Calculated properties

| Formula | Space group | System | Theory | Result |
|---|---|---|---|---|
| Ti3Nb2Cr2 | C2/m | - | DFT-PBEsol | volume 15.1 Å³/atom |
| Ag2Al | C2/c | (100)-oriented surface, 3.5 Å thick | DFT-PBEsol | density of states within about 0.2 eV of the Fermi level 0.505 states/eV per atom |
| Mg2GePbP4 | I-4 | - | DFT-HSE06 | volume 24.0 Å³/atom |
| Ga5AlN3Sb3 | Cm | neutral O interstitial, 36-atom cell | BEEF-vdW | theoretical gap between filled and empty levels 0.000 eV |